Within scalar-relativistic MP2, a single gas-phase pair of neutral B and Mn atoms (lowest state found, E(AB) − E(A) − E(B)) (remark: not checked against measurements) is found to have a pair interaction energy at an interatomic distance of 0.35 Å of 748.8 eV, a pair interaction energy at an interatomic distance of 0.4 Å of 535.2 eV, a pair interaction energy at an interatomic distance of 0.45 Å of 394.3 eV, a pair interaction energy at an interatomic distance of 0.5 Å of 294.5 eV, a pair interaction energy at an interatomic distance of 0.6 Å of 163.5 eV and a pair interaction energy at an interatomic distance of 0.7 Å of 90.40 eV.
Within scalar-relativistic LDA, a single gas-phase pair of neutral Ar and Cu atoms (lowest state found, E(AB) − E(A) − E(B)) (remark: not checked against measurements) is found to have a pair interaction energy at an interatomic distance of 0.2 Å of 9804.8 eV, a pair interaction energy at an interatomic distance of 0.25 Å of 6084.2 eV, a pair interaction energy at an interatomic distance of 0.3 Å of 3914.5 eV, a pair interaction energy at an interatomic distance of 0.35 Å of 2626.5 eV, a pair interaction energy at an interatomic distance of 0.4 Å of 1840.8 eV and a pair interaction energy at an interatomic distance of 0.45 Å of 1341.4 eV.
Within scalar-relativistic LDA, a single gas-phase pair of neutral Cr and Os atoms (lowest state found, E(AB) − E(A) − E(B)) (remark: not checked against measurements; lacks spin-orbit coupling, which matters here) is found to have a pair interaction energy at an interatomic distance of 1.6 Å of -2.014 eV, a pair interaction energy at an interatomic distance of 1.8 Å of -4.283 eV and a pair interaction energy at an interatomic distance of 2 Å of -4.313 eV.
Within scalar-relativistic PBE0, an isolated pair of neutral Fe and Nb atoms (lowest electronic state found, relative to the separate atoms) (remark: not checked against measurements) is found to have a pair interaction energy at an interatomic distance of 1.2 Å of 30.37 eV, a pair interaction energy at an interatomic distance of 1.3 Å of 16.12 eV, a pair interaction energy at an interatomic distance of 1.4 Å of 7.746 eV, a pair interaction energy at an interatomic distance of 1.5 Å of 3.136 eV, a pair interaction energy at an interatomic distance of 1.6 Å of 0.782 eV and a pair interaction energy at an interatomic distance of 1.8 Å of -1.099 eV.
Within scalar-relativistic ωB97M-V, a single gas-phase pair of neutral Ne and Ir atoms (lowest state found, E(AB) − E(A) − E(B)) (remark: not checked against measurements; lacks spin-orbit coupling, which matters here) is found to have a pair interaction energy at an interatomic distance of 1.5 Å of 8.231 eV, a pair interaction energy at an interatomic distance of 1.6 Å of 5.222 eV, a pair interaction energy at an interatomic distance of 1.8 Å of 2.407 eV, a pair interaction energy at an interatomic distance of 2 Å of 1.286 eV, a pair interaction energy at an interatomic distance of 2.2 Å of 0.655 eV and a pair interaction energy at an interatomic distance of 2.4 Å of 0.379 eV.
Within scalar-relativistic ωB97M-V, an isolated pair of neutral V and Xe atoms (lowest electronic state found, relative to the separate atoms) (remark: not checked against measurements) is found to have a pair interaction energy at an interatomic distance of 0.3 Å of 7899.3 eV, a pair interaction energy at an interatomic distance of 0.35 Å of 5344.0 eV, a pair interaction energy at an interatomic distance of 0.4 Å of 3767.1 eV, a pair interaction energy at an interatomic distance of 0.45 Å of 2737.9 eV, a pair interaction energy at an interatomic distance of 0.5 Å of 2006.3 eV and a pair interaction energy at an interatomic distance of 0.6 Å of 1098.2 eV.
Within scalar-relativistic PBE0, a single gas-phase pair of neutral Fe and Y atoms (lowest state found, E(AB) − E(A) − E(B)) (remark: not checked against measurements) is found to have a pair interaction energy at an interatomic distance of 0.25 Å of 10351.9 eV, a pair interaction energy at an interatomic distance of 0.3 Å of 6837.0 eV, a pair interaction energy at an interatomic distance of 0.35 Å of 4533.6 eV, a pair interaction energy at an interatomic distance of 0.4 Å of 3139.2 eV, a pair interaction energy at an interatomic distance of 0.45 Å of 2254.9 eV and a pair interaction energy at an interatomic distance of 0.5 Å of 1648.2 eV.
a single gas-phase pair of neutral Ni and Cd atoms (lowest state found, E(AB) − E(A) − E(B)) was studied in scalar-relativistic Hartree-Fock (remark: not checked against measurements), where its pair interaction energy at an interatomic distance of 2.2 Å equals 2.223 eV and its pair interaction energy at an interatomic distance of 2.4 Å equals 1.281 eV.
Within scalar-relativistic PBE0, a single gas-phase pair of neutral Li and Xe atoms (lowest state found, E(AB) − E(A) − E(B)) (remark: not checked against measurements) is found to have a pair interaction energy at an interatomic distance of 1.4 Å of 12.72 eV, a pair interaction energy at an interatomic distance of 1.5 Å of 9.107 eV, a pair interaction energy at an interatomic distance of 1.6 Å of 6.485 eV, a pair interaction energy at an interatomic distance of 1.8 Å of 3.256 eV, a pair interaction energy at an interatomic distance of 2 Å of 1.636 eV and a pair interaction energy at an interatomic distance of 2.2 Å of 0.842 eV.
Within scalar-relativistic PBE0, a single gas-phase pair of neutral K and W atoms (lowest state found, E(AB) − E(A) − E(B)) (remark: not checked against measurements; lacks spin-orbit coupling, which matters here) is found to have a pair interaction energy at an interatomic distance of 1.6 Å of 12.77 eV, a pair interaction energy at an interatomic distance of 1.8 Å of 5.957 eV, a pair interaction energy at an interatomic distance of 2 Å of 2.780 eV, a pair interaction energy at an interatomic distance of 2.2 Å of 1.161 eV, a pair interaction energy at an interatomic distance of 2.4 Å of 0.200 eV and a pair interaction energy at an interatomic distance of 2.6 Å of -0.392 eV.
Within scalar-relativistic LDA, a single gas-phase pair of neutral Zn and Ta atoms (lowest state found, E(AB) − E(A) − E(B)) (remark: not checked against measurements; lacks spin-orbit coupling, which matters here) is found to have a pair interaction energy at an interatomic distance of 1 Å of 155.5 eV, a pair interaction energy at an interatomic distance of 1.1 Å of 96.80 eV, a pair interaction energy at an interatomic distance of 1.2 Å of 60.95 eV, a pair interaction energy at an interatomic distance of 1.3 Å of 38.85 eV, a pair interaction energy at an interatomic distance of 1.4 Å of 25.04 eV and a pair interaction energy at an interatomic distance of 1.5 Å of 16.23 eV.
a single gas-phase pair of neutral He and V atoms (lowest state found, E(AB) − E(A) − E(B)) was studied in scalar-relativistic LDA (remark: not checked against measurements), where its pair interaction energy at an interatomic distance of 0.6 Å equals 74.13 eV, its pair interaction energy at an interatomic distance of 0.7 Å equals 46.18 eV, its pair interaction energy at an interatomic distance of 0.8 Å equals 29.51 eV, its pair interaction energy at an interatomic distance of 0.9 Å equals 18.70 eV, its pair interaction energy at an interatomic distance of 1 Å equals 11.69 eV and its pair interaction energy at an interatomic distance of 1.1 Å equals 7.025 eV.
Within scalar-relativistic PBE0, an isolated pair of neutral Rb and Pb atoms (lowest electronic state found, relative to the separate atoms) (remark: not checked against measurements) is found to have a pair interaction energy at an interatomic distance of 0.8 Å of 703.9 eV, a pair interaction energy at an interatomic distance of 0.9 Å of 437.2 eV and a pair interaction energy at an interatomic distance of 1 Å of 278.8 eV.
an isolated pair of neutral Be and Cu atoms (lowest electronic state found, relative to the separate atoms) was studied in scalar-relativistic MP2 (remark: not checked against measurements), where its pair interaction energy at an interatomic distance of 0.8 Å equals 48.67 eV, its pair interaction energy at an interatomic distance of 0.9 Å equals 29.48 eV, its pair interaction energy at an interatomic distance of 1 Å equals 18.38 eV, its pair interaction energy at an interatomic distance of 1.1 Å equals 11.57 eV, its pair interaction energy at an interatomic distance of 1.2 Å equals 7.122 eV and its pair interaction energy at an interatomic distance of 1.3 Å equals 4.109 eV.
Within scalar-relativistic ωB97M-V, a single gas-phase pair of neutral Si and Kr atoms (lowest state found, E(AB) − E(A) − E(B)) (remark: not checked against measurements) is found to have a pair interaction energy at an interatomic distance of 1.8 Å of 4.939 eV, a pair interaction energy at an interatomic distance of 2 Å of 2.285 eV, a pair interaction energy at an interatomic distance of 2.2 Å of 1.024 eV, a pair interaction energy at an interatomic distance of 2.4 Å of 0.415 eV, a pair interaction energy at an interatomic distance of 2.6 Å of 0.125 eV and a pair interaction energy at an interatomic distance of 2.8 Å of -0.004 eV.
Within scalar-relativistic Hartree-Fock, a single gas-phase pair of neutral C and Hg atoms (lowest state found, E(AB) − E(A) − E(B)) (remark: not checked against measurements) is found to have a pair interaction energy at an interatomic distance of 0.2 Å of 7570.0 eV, a pair interaction energy at an interatomic distance of 0.25 Å of 4688.3 eV, a pair interaction energy at an interatomic distance of 0.3 Å of 3076.8 eV, a pair interaction energy at an interatomic distance of 0.35 Å of 2079.8 eV, a pair interaction energy at an interatomic distance of 0.4 Å of 1452.0 eV and a pair interaction energy at an interatomic distance of 0.45 Å of 1046.9 eV.
a single gas-phase pair of neutral Sr and Tc atoms (lowest state found, E(AB) − E(A) − E(B)) was studied in scalar-relativistic CCSD(T) (remark: not checked against measurements), where its pair interaction energy at an interatomic distance of 1.6 Å equals 12.05 eV and its pair interaction energy at an interatomic distance of 1.8 Å equals 4.533 eV.
Within scalar-relativistic Hartree-Fock, a single gas-phase pair of neutral Zn and Ag atoms (lowest state found, E(AB) − E(A) − E(B)) (remark: not checked against measurements) is found to have a pair interaction energy at an interatomic distance of 2.2 Å of 0.772 eV and a pair interaction energy at an interatomic distance of 2.4 Å of 0.263 eV.
Within scalar-relativistic MP2, a single gas-phase pair of neutral Be and Tc atoms (lowest state found, E(AB) − E(A) − E(B)) (remark: not checked against measurements) is found to have a pair interaction energy at an interatomic distance of 0.1 Å of 11639.7 eV, a pair interaction energy at an interatomic distance of 0.125 Å of 8010.6 eV, a pair interaction energy at an interatomic distance of 0.15 Å of 5790.1 eV, a pair interaction energy at an interatomic distance of 0.2 Å of 3389.1 eV, a pair interaction energy at an interatomic distance of 0.25 Å of 2202.1 eV and a pair interaction energy at an interatomic distance of 0.3 Å of 1492.6 eV.
Within scalar-relativistic r2SCAN, a single gas-phase pair of neutral Ne and S atoms (lowest state found, E(AB) − E(A) − E(B)) (remark: not checked against measurements) is found to have a pair interaction energy at an interatomic distance of 0.35 Å of 1055.7 eV, a pair interaction energy at an interatomic distance of 0.4 Å of 768.1 eV, a pair interaction energy at an interatomic distance of 0.45 Å of 581.5 eV, a pair interaction energy at an interatomic distance of 0.5 Å of 453.0 eV, a pair interaction energy at an interatomic distance of 0.6 Å of 264.3 eV and a pair interaction energy at an interatomic distance of 0.7 Å of 150.0 eV.
an isolated pair of neutral Ge and Ba atoms (lowest electronic state found, relative to the separate atoms) was studied in scalar-relativistic PBE0 (remark: not checked against measurements), where its pair interaction energy at an interatomic distance of 2.2 Å equals 0.339 eV, its pair interaction energy at an interatomic distance of 2.4 Å equals -0.693 eV and its pair interaction energy at an interatomic distance of 2.6 Å equals -1.325 eV.
Within scalar-relativistic r2SCAN, a single gas-phase pair of neutral Se and Au atoms (lowest state found, E(AB) − E(A) − E(B)) (remark: not checked against measurements) is found to have a pair interaction energy at an interatomic distance of 0.35 Å of 9201.9 eV, a pair interaction energy at an interatomic distance of 0.4 Å of 6334.4 eV, a pair interaction energy at an interatomic distance of 0.45 Å of 4471.5 eV, a pair interaction energy at an interatomic distance of 0.5 Å of 3186.5 eV, a pair interaction energy at an interatomic distance of 0.6 Å of 1678.4 eV and a pair interaction energy at an interatomic distance of 0.7 Å of 955.0 eV.
Within scalar-relativistic r2SCAN, an isolated pair of neutral As and Kr atoms (lowest electronic state found, relative to the separate atoms) (remark: not checked against measurements) is found to have a pair interaction energy at an interatomic distance of 0.3 Å of 7704.2 eV, a pair interaction energy at an interatomic distance of 0.35 Å of 5169.4 eV, a pair interaction energy at an interatomic distance of 0.4 Å of 3616.0 eV, a pair interaction energy at an interatomic distance of 0.45 Å of 2578.5 eV, a pair interaction energy at an interatomic distance of 0.5 Å of 1891.3 eV and a pair interaction energy at an interatomic distance of 0.6 Å of 1078.5 eV.
a single gas-phase pair of neutral Tc and I atoms (lowest state found, E(AB) − E(A) − E(B)) was studied in scalar-relativistic MP2 (remark: not checked against measurements), where its pair interaction energy at an interatomic distance of 1.4 Å equals 49.75 eV, its pair interaction energy at an interatomic distance of 1.5 Å equals 31.98 eV, its pair interaction energy at an interatomic distance of 1.6 Å equals 20.52 eV, its pair interaction energy at an interatomic distance of 1.8 Å equals 6.709 eV, its pair interaction energy at an interatomic distance of 2 Å equals 0.655 eV and its pair interaction energy at an interatomic distance of 2.2 Å equals -1.838 eV.